KAcS2 (I41/amd), (100) surface by r²SCAN+rVV10 => ionization potential (IP) 4.79 eV
orthorhombic Li$_3$AuZnAlAs$_3$ (C222$_1$, No. 20) by r2SCAN meta-GGA => ΔH$_f$ -0.59 eV atom⁻¹